First-principles data

SCAN run on MnFePtNi₉ (P4mm) finished: volume per atom = 11.1 Å³/atom